Crystal; Symmetry; Case; Method; Remark; Result
gaseous WCl2Br3⁻; -; triplet, anion of: tribromodichlorotungsten; ωB97X-D3(BJ); -; "Hirshfeld charge of the tungsten atom 0.30 e; partial charge per Cl atom (Hirshfeld) -0.20 e; minimum Hirshfeld charge on a single Br atom -0.35 e; highest net charge on an individual bromine atom from Hirshfeld population analysis -0.19 e; net Hirshfeld spin population at the W site 1.58; spin population (Hirshfeld) of each chlorine atom 0.06"
BaO (halite structure); -; stress-free, space group Fm-3m, pseudocubic axes a ≤ b ≤ c, single domain at 0 K and fixed strain; LDA; "not checked against measurements; the soft mode is very sensitive to the pseudopotentials"; "secant permittivity along c between ±1 MV/cm 82.2; P_ind along c (E = 1 MV/cm) 7.19 μC/cm2; Wst (1 MV/cm, E ∥ c) 3.36 J/cm³"
AlN; F-43m; slip by 1/2[1-10] on (111), in the glide set; r²SCAN; not checked against measurements; "γus (normal and lateral relaxation) 2288 mJ/m²; normalised shear displacement at the peak of the γ-line, relaxed laterally and along the normal 0.25"
otherwise H-covered Si(001)-2×1, with its top layer of Ge; -; reaction B2H6(g) → BH3* + BH3(g) (dissociative adsorption) at the two atoms of one dimer (bare Ge and bare Ge), 2.36 nm² cell; r²SCAN+rVV10; not checked against measurements; "adsorption energy before reaction (negative if bound) -0.34 eV; E(separated products) − E(separated reactants) 0.52 eV"
N at the symmetric Σ3 (111)[11̄0] tilt GB in body-centered cubic Mo; -; interstitial, 5.82 solute atoms per nm²; LAK + Landauer transport; the same calculation in r2SCAN missed its lab check on pure metals' clean boundaries; "ΔγGB (specific resistance change from the clean GB) 0.432 fΩ m²; resistance-area product 1.24 fΩ m²; average reflection probability R 59.0 %; Landauer conductance per unit area 0.4768 ×10¹⁵ S/m²"
amorphous InGaZnO4 of low density (5.24 g/cm³); -; "O atom (bonded to 1 In, 1 Ga and 2 Zn; 3.42 Å from the defect) at an O vacancy holding one H (charge -1; as H on metal; the missing O was bonded to 1 Ga and 2 Zn; nearest metals Zn at 1.6 Å, Ga at 1.7 Å, Zn at 2.1 Å, Zn at 2.8 Å and Zn at 3.7 Å)"; r²SCAN; "such values missed their lab check; a learned potential made the glass; it may ionize in a larger cell; metals trap two of the electrons, and in HSE06 such forms are almost never as stable as charge +1"; "¹⁷O C_Q 0.88 MHz; quadrupole asymmetry parameter η 0.56"
beta-Si₃N₄; P6₃/m; Cᵢ, net spin 1 μB at charge -3 and 0 μB at charge -4, in a metastable form at charge -3; r²SCAN; "one charge is never the lowest (negative U); the same atoms are lower as another defect; an unsure charge correction; such energies were too low in their lab check"; "vertical photoionization energy for electron emission from charge state -4 2.68 eV; vertical luminescence energy for valence-band hole capture, initial defect charge -4 2.31 eV; E_abs for hole photoemission to the valence band from q = -3 (vertical) 4.95 eV"
θ-CuAl₂ symmetric tilt grain boundary (101)[010] with substitutional Sn on Al sites; -; 1.08 solute atoms per nm²; PBEsol + Landauer transport; "the same calculation in r2SCAN missed its lab check on pure metals' clean boundaries; a lower structure of the clean boundary exists; may not be converged"; "ΔγGB (specific resistance change from the clean GB) 0.021 fΩ m²; resistance-area product 0.658 fΩ m²; average reflection probability R 40.0 %; Landauer conductance per unit area 0.6072 ×10¹⁵ S/m²"
gas-phase ion-pair dissociation e⁻ + SnBrI₂ → SnI₂⁺ (rearranged) + Br⁻ + e⁻; -; -; B2GP-PLYP-D3(BJ)//ωB97X-D3(BJ); not checked against measurements; Eth (thermochemical, 0 K) 6.97 eV
Si-C bond-breaking step in wet etching of low-k SiCOH (modeled by the Si(OH)₃-CH₃ cluster) by aqueous NH₂O⁻; -; 3 further explicit waters, etchant at 1 mol/L, associative path; ωB97M-V/SMD//B3LYP-D4; "this method missed its lab check; B3LYP-D4 and ωB97M-V disagree, so the saddle may be misplaced"; "Δ‡G at 25 °C (greatest increase from the reactants or any preceding local minimum) 136.2 kJ mol⁻¹; log10(k_Eyring/s⁻¹) per bond at 25 °C with 1 mol/L etchant -11.1; log k2 (Eyring, per bond, k2 in M⁻¹ s⁻¹, 25 °C, infinite dilution) -8.9"
3C-SiC; F-43m; O on C's site next to a vacancy of Si, 3C polytype, charge 0, spin 1, about C3v symmetry, nucleus: Si with 4 C at 1.88 to 1.89 Å, 4.66 Å from the atom with the most spin, mean of 6 alike; DD-PBE0 on HSE06 geometries; -; ∫(ρ↑ − ρ↓) dV over the atom's Voronoi cell 0.004 electrons
OH-covered wurtzite CoO(0001) (5.7 bridging OH/nm²) as a model for the native oxide on Co; -; inhibitor layer of pyridine (bound by pyridine → pyridine*), 1.40 nm² cell, 0.7 molecules per nm²; transition-state theory on HSE06-D3(BJ)//r²SCAN+rVV10; "r2SCAN+rVV10 missed its lab check on layers' densities and losses; this layer may not form"; "decadic logarithm of the molecular desorption rate constant in s⁻¹ at 150 °C 7.6; decadic logarithm of the molecular desorption rate constant in s⁻¹ at 250 °C 9.4; decadic logarithm of the molecular desorption rate constant in s⁻¹ at 350 °C 10.6; decadic logarithm of the molecular desorption rate constant in s⁻¹ at 450 °C 11.4"